First-principles data

AlN(10-10) with NH₂ and H coadsorbed one per site on all first-layer Al and N atoms respectively, band of the N-H stretch of weakly hydrogen-bonded NH bonded to three Al (one mode per cell) at the reacting site after the step N-H* + HfCl4 → N-HfCl3* + HCl, cell area 0.9 nm² by r2SCAN+rVV10 (remark: the product may have lower forms) => mean bond length ⟨r⟩ of the stretching bonds 1.027 Å, H-bond length d(H···Cl) 2.55 Å
(Y, P) co-doped anatase TiO₂ (1 Y_Ti + 1 P_Ti in 8 f.u.), lowest-energy configuration found, zero stress, space group Cm, ideal anatase axes with a ≤ b by r2SCAN+rVV10 (remark: not checked against measurements; the anatase cell is partly reconstructed) => unit cell parameter a 3.525 Å, unit-cell edge length b 3.771 Å, lattice constant c 10.377 Å, volume per formula unit 34.20 Å³, maximum lattice angle deviation from 90° 7.5 degrees
amorphous oxide with a metal composition of In:Ga:Zn = 2:1:2, O atom (bonded to 1 In, 1 Ga and 2 Zn; to 1 In, 1 Ga and 1 Zn without the defect; 3.46 Å from the defect) at an O vacancy holding one H (charge +1; as H on metal; the missing O was bonded to 1 In and 2 Ga; nearest metals Ga at 2.1 Å, Ga at 2.4 Å, In at 2.7 Å, Zn at 3.2 Å and Zn at 3.2 Å) by r²SCAN (remark: not checked against measurements; a learned potential made the glass; without the cell's charged background, about 0.2 eV higher per unit of positive charge; with the core hole its sign may differ) => O 1s binding energy shift in the initial-state approximation, relative to the O mean in the pristine film 0.46 eV, O 1s binding energy shift in the initial-state approximation, relative to the same atom without the defect 0.96 eV
adsorbate-free W(110), F atom (bonded to 2 W of the surface) of reacted MoF6 (split into F4Mo (on W) and 2 × F (on W)), 0.88 nm⁻² coverage by r2SCAN ΔSCF on r2SCAN+rVV10 geometries (remark: not checked against measurements; other products may be lower) => F 1s core-level shift (CLS) from F bound to Mo in gas-phase MoF₆ after conversion to the vacuum scale by adding the adsorbate-free surface's work function -3.87 eV, initial-state contribution to the F 1s core-level shift relative to F bonded to Mo in gas-phase MoF₆, with the work function of the adsorbate-free surface added -1.04 eV, final-state component ΔE_final of the F 1s shift from F bonded to Mo in MoF₆ gas, after addition of the work function of the surface without adsorbate -2.83 eV
amorphous oxide with a metal composition of In:Ga:Zn = 1:4:1, O atom (bonded to 3 Ga; 3.44 Å from the defect) at an O vacancy holding one H (charge -1; as H on metal; the missing O was bonded to 3 Ga; nearest metals Ga at 1.8 Å, Ga at 2.2 Å, Ga at 2.4 Å, Ga at 2.8 Å and Zn at 3.2 Å) by LAK on r2SCAN geometries (remark: such values missed their lab check; a learned potential made the glass; it may ionize in a larger cell; metals trap two of the electrons, and in HSE06 such forms are almost never as stable as charge +1) => ¹⁷O quadrupole coupling constant (C_Q) 4.46 MHz
α-cristobalite SiO₂(101) terminated by 4.9 non-geminal single silanol groups per nm², reaction O-SiMe3* + MoO2Cl2 → O-MoO2Cl* + SiMe3Cl (inhibitor's displacement; following O-H* + SiMe3(NMe2) → O-SiMe3* + HNMe2; the grafted Si is bonded to one O of the surface), 1.63 nm² surface cell by rev-vdW-DF2//r2SCAN+rVV10 (remark: not checked against measurements) => forward reaction barrier from the adsorbed state 1.95 eV, ΔE‡ measured from the infinitely separated reactants 1.42 eV, E_b,rev referenced to the adsorbed products 1.67 eV, overall kinetic barrier for reaction and desorption (largest cumulative climb between any state and a later one) 1.95 eV
CH3C(CH3)N adsorbed on N/Ti-terminated TiN(100) by rev-vdW-DF2 (remark: this method missed its lab check) => reaction energy to form it from the gases CH₄, NH₃ and H₂ 2.55 eV
one Pd atom on free-standing monolayer 1H-MoS2 with one Mo vacancy by HSE06+rVV10 on r2SCAN+rVV10 geometries (remark: not checked against measurements; leaving the opening costs more) => penetration barrier through the sheet from the most stable site 0.69 eV
the product complex of the gas-phase reaction Al(CH3)3 + Si(OH)3(Si(OH)3) → Al(Si(OH)3)(CH3)2 + Si(OH)3(CH3), singlet; second reactant: a molecular model of an oxygen vacancy, which is an Si-Si bond; surface modeled: silica by PBE0-D3(BJ)//ωB97X-D3(BJ) (remark: not checked against measurements) => ΔH_298 with respect to the isolated reactants -145.7 kJ/mol
gaseous WF6⁺, doublet, cation of: tungsten hexafluoride by ωB97X-D3(BJ) => zero-point energy E_ZP 0.375 eV, harmonic wavenumber of the lowest-frequency vibration 86 cm-1, ω_max (harmonic) 845 cm-1
beta-trisilicon tetranitride (P6₃/m), Pt_Si, charge -1, spin 1/2, about C1 symmetry, nucleus: Si with 4 N at 1.65 to 1.75 Å, 3.09 Å from the atom with the most spin by HSE06 (remark: the isotropic part lacks core polarization) => ²⁹Si A-tensor principal component of least magnitude -4.46 MHz, intermediate-magnitude principal value of the ²⁹Si hyperfine tensor -4.67 MHz, ²⁹Si principal hyperfine coupling constant of largest magnitude -6.70 MHz
La-substituted Al₀.₇₅Sc₀.₂₅N in the zinc blende structure, with a La cation site fraction of 8.33%, relaxed lattice parameters and positions (zero stress), one Al₃₂Sc₁₂La₄N₄₈ SQS, no configurational averaging by r2SCAN+rVV10 => ECN of N 3.6, mean N bond length 1.955 Å
clean copper (111) surface, reaction HfCp(NMe2)3 → Hf(C5H5)(NMe2)2* + NMe2* (HfCp(NMe2)3 = (cyclopentadienyl)tris(dimethylamido)hafnium) at a full inhibitor layer of butylamine (bound by BuNH2 → C4H10N* + ½ H2; 6.1 per nm²), 1.48 nm² supercell, gas pressure 10 Pa by transition-state theory on optB88-vdW//r2SCAN+rVV10 (remark: not checked against measurements; a surface atom is drawn up, over an unknown barrier; an inhibitor lifts off the surface, over an unknown barrier; from a constrained structure, not a true saddle; includes a rearrangement of the surface; with estimated vibrations) => lg(k/s⁻¹) for the reaction starting from the adsorbed state, 250 °C -14.8
ZB gallium monoarsenide, Wᵢ, uncharged by r2SCAN + T-matrix and Boltzmann transport (remark: this method missed its lab check) => defect density required to reduce the lattice thermal conductivity by 10% at 300 K 4e+18 per cm³, defect density required to reduce the lattice thermal conductivity by 50% at 300 K 6e+19 per cm³
pristine C54 TiSi₂(001), O atom (bonded to H and C, and to Ti of the surface) of intact adsorbed EtCOOH, 0.64 nm⁻² coverage by PBEsol ΔSCF on r2SCAN+rVV10 geometries (remark: not checked against measurements; the thin slab distorts; the surface is metastable, as it has a lower form; a bond of the surface opens) => core-level O 1s binding-energy shift (relative to O bonded to H and C in gaseous EtCOOH, after adding the adsorbate-free surface's work function) -2.32 eV
(100) surface of Si₀.₅Ge₀.₅ whose dimers each carry OH on silicon and H on germanium, on alternate sides of the row, etch step (*Ge)(*GeH)(*Si)Si(OH) + H2O(g) → (*GeH)(*Si)Si(OH)2 + *GeH (H2O breaking the Si-Ge back bond), attack on the 2.39 Å bond of Si, initial distances to O, Si, Ge and Ge of 1.66, 2.36, 2.39 and 2.47 Å respectively, 1.22 nm² slab cell by r2SCAN+rVV10 (remark: its k-points omit Γ, so the gap may be too wide; one random arrangement of the alloy) => calculated gap between the highest occupied and lowest unoccupied levels of the thin slab before reaction, including surface states 1.49 eV, calculated gap between the highest occupied and lowest unoccupied levels of the thin slab at the TS, including surface states 1.35 eV, calculated thin-slab energy gap with the products still on the surface, taking surface states into account 1.61 eV